Calculated properties

1. amorphous hafnium oxide–crystalline molybdenum interface: r²SCAN with HSE06 band edges (remark: a learned potential made the glass; doubtful) hole barrier 3.888 eV
2. crystalline Ni on amorphous HfO2 with 7 O/nm² between them: r2SCAN (remark: a learned potential made the glass) work function of the parted electrode 6.423 eV, unrelaxed work of separation 2.128 J/m²
3. M'-GdTaO4(001) grown on rhombohedral antimony telluride (0001): r²SCAN+rVV10 work of separation 0.35 J/m², shortest distance across 3.12 Å, interface dipole 0.33 eV
4. amorphous MgO on SiGe: r²SCAN with hybrid band edges (remark: a learned potential made the glass; this method failed its lab check) electron barrier 1.804 eV, hole barrier 2.976 eV
5. chalcopyrite magnesium germanium arsenide (110) grown on tetragonal cadmium silicon arsenide (110), lattice match 2: r²SCAN+rVV10 work of separation 0.98 J/m², shortest distance across 2.35 Å, interface dipole -0.02 eV
6. fcc silver(110) grown on orthorhombic aluminum titanate (010): r²SCAN+rVV10 (remark: this method failed a lab check: work of separation) work of separation 0.73 J/m²
7. cubic germanium telluride (100) grown on orthorhombic molybdenum trioxide (100): r²SCAN+rVV10 work of separation 0.34 J/m², shortest distance across 1.98 Å, interface dipole -2.04 eV
8. orthorhombic nickel monosilicide (111) grown on cubic titanium nitride (100): r²SCAN+rVV10 work of separation 2.17 J/m², shortest distance across 1.85 Å, contact potential 1.67 eV